DFT results

When thermal ALD of NiAl on Al/Ni-terminated NiAl(110) using Ni(PF3)4 and then Al(CH3)3 (doses: 10 Pa for 2 s then 100 Pa for 10 s, with 5 s purges) is calculated with a mean-field microkinetic model on optB88-vdW//rev-vdW-DF2 (worse than guessing on published processes) (remark: this model missed its lab check; saturation is unsure, as dense layers rebuild the surface; no growth of NiAl, with solid C favoured; that may be false, as this functional puts deposition too far uphill; not yet steady), the net Al atom uptake per ALD cycle at 300 °C is 0.027 atoms/nm², the net Ni atom uptake per ALD cycle at 300 °C is 0.00 atoms/nm², the net Al atom uptake per ALD cycle at 400 °C is 0.20 atoms/nm² and the net Ni atom uptake per ALD cycle at 400 °C is 0.00 atoms/nm².
When a shorted capacitor of wurtzite Al0.67Sc0.33N (0001) between Si-ended NiSi2(111) electrodes (8 cation planes thick, ordered alloy with zigzag chains of the rarer cation, fluorite-type NiSi2 strained to fit the film, abrupt single-domain model) is calculated with r²SCAN+rVV10 (remark: the same calculation in HSE06 missed its lab check), the E_C − E_F at the interface that the polarisation points away from is 1.22 eV, the electron barrier height for polarization directed toward the interface is 1.35 eV, the hole Schottky barrier height with polarization pointing away from the interface is 2.08 eV and the hole SBH at the interface on the head side of the polarization vector is 1.95 eV.
We ran r²SCAN with HSE06 band edges on a sulfur substitutional on oxygen (SO) in bromellite (beryllium oxide) (in the growth that favours it most, with chemical potentials relative to the elements of 0 eV for S and -3.51 eV for O) (remark: an unsure finite-size correction; not checked against measurements) and found that its formation energy E_f of the defect with charge +4 for a Fermi level at the top of the valence band is -1.22 eV and its formation energy E_f of the defect with charge +3 for a Fermi level at the top of the valence band is -0.69 eV.
When the Σ11(332)[1-10] symmetric tilt boundary of an fcc Ir bicrystal is calculated with PBEsol with spin–orbit coupling + Landauer transport (remark: the same calculation in r2SCAN missed its lab check), the specific resistance is 0.524 fΩ m², the ⟨R⟩, average electron reflection probability is 49.2 % and the Landauer G/A is 0.9376 ×10¹⁵ S/m².
When an O atom (bonded to 3 In and 1 Ga at 1.81 to 2.52 Å) in amorphous In-Ga oxide (In:Ga = 3:1) (defect-free, quenched sample 2) is calculated with r2SCAN meta-GGA (remark: such values missed their lab check; a learned potential made the glass), the nuclear quadrupole coupling constant C_Q of ¹⁷O is -3.03 MHz and the asymmetry η_Q of the quadrupole coupling tensor is 0.41.
When 3C-SiC (F-43m) with As on 3.7% of the C sites (1.8×10²¹ cm⁻³) (periodic array of neutral dopants, at the undoped r2SCAN lattice, no spin-orbit coupling) is calculated with r2SCAN meta-GGA (remark: not checked against measurements), the change in VBM energy due to doping, with the host atom cores as reference is 0.119 eV, the spectral weight retained by the valence band edge is 82 %, the fraction of the valence band edge state on arsenic is 13 %, the energy shift of the bottom of the conduction band on doping, with the cores of the host atoms lined up is -0.142 eV, the spectral weight retained by the conduction band edge is 97 % and the As contribution to the conduction band minimum is 3.0 %.
We ran PBE0-D3(BJ) on a saddle from the learned potential OrbMol-v2 on the addition MoOCl4(g) + BH3(g) → MoH(BH2O)Cl4(g) (remark: not checked against measurements; DFT didn't confirm this saddle) and found that its transition-state energy without ZPE or thermal corrections vs. the free reactants (singlet route, step 2 of 2) is -21.8 kJ mol⁻¹.
We ran transition-state theory with Eckart tunneling on r²SCAN-D4//ωB97X-D3(BJ) on the gas-phase reaction MoOF4 + Si(OOH)(OSiH3)3 → MoO(OOSi(OSiH3)3)F3 + HF (second reactant: a molecular model of a hydroperoxide; surface modeled: silica) (remark: not checked against measurements; another of the model's groups binds in the highest saddle, which may lie too low) and found that its log10 k at 100 °C (high-pressure limit, k in cm³ molecule⁻¹ s⁻¹) is -18.9, its log10 k at 200 °C (high-pressure limit, k in cm³ molecule⁻¹ s⁻¹) is -18.5, its log10 k at 300 °C (high-pressure limit, k in cm³ molecule⁻¹ s⁻¹) is -18.2 and its log10 k at 400 °C (high-pressure limit, k in cm³ molecule⁻¹ s⁻¹) is -17.9.
When an isolated pair of neutral Os and Pt atoms (lowest electronic state found, relative to the separate atoms) is calculated with scalar-relativistic MP2 (remark: not checked against measurements; lacks spin-orbit coupling, which matters here), the interatomic potential energy U(r) at r = 1.1 Å is 189.4 eV, the interatomic potential energy U(r) at r = 1.2 Å is 115.2 eV, the interatomic potential energy U(r) at r = 1.3 Å is 69.16 eV, the interatomic potential energy U(r) at r = 1.4 Å is 40.62 eV, the interatomic potential energy U(r) at r = 1.5 Å is 22.87 eV and the interatomic potential energy U(r) at r = 1.8 Å is 1.565 eV.
We ran HSE06-D3(BJ)//r²SCAN+rVV10 on the reaction [CHO2]* + Mo(CO)6 → [CHO2]Mo(CO)5* + CO at a full inhibitor layer of HCOOH (bound by HCOOH + NH2* → CHO2* + NH3; 4.3 per nm²), less one molecule per cell, on a-Si3N4 with an areal density of 4.3 per nm² for NH2 and 4.3 per nm² for NH (1.16 nm² cell) (remark: not checked against measurements; its edge-sharing tetrahedra may be unusually reactive; one patch of a glass that a learned potential made; the slab has a lower form) and found that its ΔE‡ relative to the separated reactants is 0.61 eV, its E_a from the adsorbed state is 1.30 eV, its reaction energy from the separated reactants to the adsorbed products is -0.04 eV and its net reaction energy with reactants and products at infinite separation is 0.21 eV.
When an O atom (bonded to 1 Ga and 2 Zn; 3.54 Å from the defect) at interstitial H (charge -1; as a hydroxyl; nearest metals Zn at 2.5 Å, Zn at 2.7 Å, Zn at 2.8 Å, Ga at 2.9 Å and Ga at 3.0 Å) in amorphous ternary oxide containing gallium and zinc in a mole ratio of 1 to 2 is calculated with HSE06 on r²SCAN geometries (remark: such values missed their lab check; a learned potential made the glass; it may ionize in a larger cell; metals trap two of the electrons, and in HSE06 such forms are almost never as stable as charge +1), the nuclear quadrupole coupling constant C_Q of ¹⁷O is 2.74 MHz.
We ran scalar-relativistic CCSD(T) on a free pair of neutral zinc and niobium atoms (lowest electronic state found, relative to the separate atoms) (remark: not checked against measurements; less sure, as one determinant describes the pair poorly) and found that its interatomic potential energy U(r) at r = 1.5 Å is 16.54 eV and its interatomic potential energy U(r) at r = 1.6 Å is 11.09 eV.
We ran HSE06 ΔSCF on r²SCAN+rVV10 geometries on a C atom (in C7H11Ru; bonded to 2 H, C and Ru; one of 2 alike) of the adsorbed product of the step O-H* + Ru(EtCp)(dmpd) → O-Ru(dmpd)* + EtCpH (dmpd = 2,4-dimethylpentadienyl) on α-cristobalite SiO2(101) with 4.9 single silanols per nm² (coverage 0.61 per nm²) (remark: its lab check passed, but had no case like this; the product may have lower forms) and found that its binding energy E_b of the carbon 1s level with respect to the vacuum level of the surface without adsorbates (calibrated to one measured line) is 289.76 eV.
When atomic N adlayer on Si-terminated NbSi2(10-12) (1.53 nm² cell) is calculated with RPBE//rev-vdW-DF2 (remark: not checked against measurements; the surface itself rearranges), the ΔE_f per adsorbate at 2.0 nm^-2 vs. N2(g), mean is -0.73 eV, the ΔE_f per adsorbate at 3.9 nm^-2 vs. N2(g), mean is -0.63 eV, the ΔE_f per adsorbate at 5.9 nm^-2 vs. N2(g), mean is -0.53 eV and the ΔE_f per adsorbate at 11.7 nm^-2 vs. N2(g), mean is -0.33 eV.
We ran r²SCAN+rVV10 on the reaction O-H* + HfCpCl3 → O-HfCl3* + CpH (HfCpCl3 = trichloro(cyclopentadienyl)hafnium) on Cu2O(100) model of the Cu native oxide, with 5.6 bridging OH sites per nm² (1.43 nm² cell) (remark: not checked against measurements) and found that its reaction energy from the separated reactants to the adsorbed products is -1.13 eV, its net reaction energy with reactants and products at infinite separation is -0.80 eV and its energy required to desorb the gaseous product is 0.33 eV.
We ran rev-vdW-DF2 on the reaction AlHBr* → AlBr* + H* on Al-terminated Al3Ti(110) (remark: this method puts whole depositions too far uphill) and found that its reaction energy for separately adsorbed reactants and products is 0.05 eV.
We ran RPBE + Boltzmann transport on GaCu2Sr in R-3m (remark: the same calculation in r2SCAN missed its lab check) and found that its ρ_a(673 K), phonon-limited is 25.6 μΩ cm, its electron-phonon resistivity at 673 K along [001] is 165 μΩ cm and its direction-averaged phonon-limited resistivity at 673 K is 35.6 μΩ cm.
We ran PBE0-D3(BJ) on r²SCAN+rVV10 geometries on the reaction Si-C + H2 → Si-H + H-C of one molecule with one Si-C bond in amorphous Si40O40N18C10H14 cell representing SiOCN with 11 at.% H (mean over 3 typical bonds) (remark: the same calculation in r2SCAN+rVV10 missed its lab check on reaction energies; the glass is a bond-switching model) and found that its energy of the product minus that of the free molecule plus the empty glass is 1.10 eV.
We ran rev-vdW-DF2 on CH3CH(CH3)O adsorbed on the W (110) facet and found that its minimum adsorbate–surface O–W distance is 2.13 Å, its C–C bond length in the adsorbate is 1.51 Å and its intramolecular C–O bond length of the adsorbed species is 1.49 Å.
We ran r²SCAN+rVV10 on a top Al atom (originally bonded to 5 F) carrying 1 H (the surface has 1 F fewer) on 5-fold site of α-AlF3(01-12) (1.92 nm² cell) (remark: a state may be metastable) and found that its Al Bader charge is 2.61 e, its distance the Al atom is displaced outwards is 0.00 Å, its length of the shortest bond between Al and a surface atom is 1.74 Å and its remaining back-bond count of the Al atom to the surface is 4.
When SiGe (F-43m) with 6.25% of the Ge atoms replaced by In (1.5×10²¹ cm⁻³) (ordered alloy, periodic array of neutral dopants, at the undoped r2SCAN lattice, no spin-orbit coupling) is calculated with r2SCAN meta-GGA (remark: not checked against measurements), the penetration of the Fermi level into the valence band is 0.405 eV and the conduction band minimum relative to the Fermi level is 1.031 eV.
When the etch reaction InF3(s) + H2(g) → InHF2(g) + HF(g) of InF3 bulk phase in R-3c is calculated with HSE06-D3(BJ)//r²SCAN+rVV10 (remark: only r2SCAN+rVV10 has a lab check's verdict), the ΔE_rxn per atom removed (overall reaction) is 3.24 eV.
We ran PBEsol ΔSCF on r²SCAN+rVV10 geometries on a surface Ta atom (bonded to 5 N, and to Si of the adsorbate; 0.6 Å below the adsorbate-free surface's top heavy atom) beside reacted SiHCl3 (split into Cl2HSi (on Ta) and Cl (on Ta)) on adsorbate-free cubic-phase TaN(100) with structural distortion (coverage 0.65 per nm²) (remark: its lab check passed, but had no case like this; the thin slab distorts; the surface is metastable, as it has a lower form; the slab is probably too thin, so it may be 0.4 eV off; other products may be lower) and found that its binding energy offset of the tantalum 4f7/2 photoemission peak from the substrate's own peak is -0.43 eV.
When the fcc Rh(111) / about 10 Å of melt-quenched W2C / fcc Rh(111) junction (mean of 3 small samples, listed from the bottom up, close-packed rows parallel, the two leads aligned) is calculated with r2SCAN meta-GGA (remark: this method missed its lab check; a learned potential made the glass; it has moments that may be an artifact), the rigid W_sep at the weakest rigid cut is 3.70 J/m² and the W_sep (relaxed) at the weakest rigid cut is 3.43 J/m².
We ran r2SCAN meta-GGA on a Si vacancy near the SiO2/Si0.75Ge0.25(001) interface (Si0.75Ge0.25 strained to Si) (2.0 Å into the Si0.75Ge0.25 from interface 2, at a site bonded to 4 Si) (remark: one site in one model; one charge is only metastable; the defect moves or rebonds away from this site; includes a wider rearrangement of the stack; not converged with the cell's size; the same calculation in HSE06 missed its lab check) and found that its energy of the +2/0 transition level relative to the valence-band edge of Si0.75Ge0.25 is -0.83 eV, its energy of the 0/-1 transition level relative to the valence-band edge of Si0.75Ge0.25 is 0.92 eV, its energy of the 0/-2 transition level relative to the valence-band edge of Si0.75Ge0.25 is 0.92 eV and its energy of the -1/-2 transition level relative to the valence-band edge of Si0.75Ge0.25 is 0.91 eV.
When the gas-phase dissociation GeCl3(dmae) → GeCl2(dmae) + Cl (dmae: 2-dimethylaminoethoxo) is calculated with r²SCAN-D4//ωB97X-D3(BJ) (remark: not checked against measurements), the BDE(0 K) is 3.45 eV.
When a molybdenum substitutional on hafnium (MoHf) in m-hafnium oxide (charge 0, spin 1, about C1 symmetry, nucleus: Mo with 7 O at 2.01 to 2.19 Å, part of the defect and with the most spin) is calculated with HSE06 hybrid DFT (remark: transition-metal guests' couplings missed their lab check; the orbital term is left out, and may be large), the ⁹⁵Mo hyperfine A-tensor eigenvalue with the smallest absolute value is 72.9 MHz, the middle-magnitude principal component of the molybdenum-95 hyperfine interaction is 92.6 MHz, the ⁹⁵Mo hyperfine A-tensor eigenvalue with the largest absolute value is 110 MHz and the ⁹⁵Mo isotropic HFCC due to spin polarization of the core electrons is 18.3 MHz.
We ran r2SCAN meta-GGA on a Ga atom (bonded to 4 O; 3.61 Å from the defect) at an O vacancy (charge +2; the missing O was bonded to 2 In and 2 Zn; nearest metals In at 2.0 Å, Zn at 2.5 Å, In at 2.6 Å, Zn at 3.1 Å and Zn at 3.3 Å) in InGaZnO4 in a low-density amorphous state at 5.53 g/cm³ (remark: such values missed their lab check; a learned potential made the glass; includes a lasting rearrangement of the glass; the sign means little, as η is near 1) and found that its NQCC C_Q for Ga-71 is 13.8 MHz and its asymmetry η_Q of the quadrupole coupling tensor is 0.97.
We ran rev-vdW-DF2//r²SCAN+rVV10 on the reaction Hf(NEtMe)4 → C12H31HfN4* + H* (by C-H scission; Hf(NEtMe)4 = tetrakis(ethylmethylamido)hafnium) at a full inhibitor layer of 3-hexyne (bound by hexyne → C6H9* + ½ H2; 3.2 per nm²), less one molecule per cell, on Ru(0001) (clean surface) (1.57 nm² cell) (remark: not checked against measurements; a product has no bond to the surface, and might desorb) and found that its reaction energy from the separated reactants to the adsorbed products is -0.03 eV.
We ran LAK on r²SCAN geometries on an O atom (bonded to 3 In and 1 Zn at 1.99 to 2.25 Å) in In-Ga-Zn oxide (amorphous, 5:1:3 metal atomic ratio) (defect-free, quenched sample 4) (remark: such values missed their lab check; a learned potential made the glass) and found that its nuclear quadrupole coupling constant C_Q of ¹⁷O is -1.66 MHz.
We ran r²SCAN with HSE06 band edges + a polaron self-interaction correction on a tin substitutional on arsenic (SnAs) in CuAu-ordered Ga0.5Al0.5As (an ordered alloy) (remark: may be too deep; this method missed its lab check) and found that its (0/-1) level relative to the valence band maximum is 0.58 eV and its (0/-1) level's depth below the conduction band minimum is 1.27 eV.
When gaseous SeS2⁻ (doublet, anion of: selenium disulfide) is calculated with ωB97X-D3(BJ), the distance from central Se to ligand S is 2.105 Å and the ∠S–Se–S is 112 °.